Simulation summary

monoclinic P21/c HfO2 co-doped with Ba (6.25%) and Ta (12.5%) on the cation sublattice (relaxed lattice parameters and positions (zero stress), one Hf26Ta4Ba2O64 SQS, no configurational averaging) was studied in r2SCAN+rVV10, where its mean Born effective charge of Ta equals 6.19 e, its mean Born effective charge of Hf equals 5.20 e, its mean Born effective charge of Ba equals 2.88 e and its mean Born effective charge of O equals -2.59 e.